Computed values

## interstitial Li in p-OSG (SiCOH), CH3/Si = 2/3, q = 0, cell-to-cell mean
DD-PBE0 on r2SCAN geometries results
remark: not checked against measurements; the glass is a bond-switching model
overall barrier to travel 10 Å from the most stable position: 0.52 eV

## single interstitial Cu atom in a-Si4O5N2, q = 0, cell-to-cell mean
HSE06 on r2SCAN geometries results
remark: not checked against measurements; a learned potential made the glass; charge or spin leaves the guest in some cells; a lower path may be missing
overall barrier to travel 10 Å from the most stable position: 2.42 eV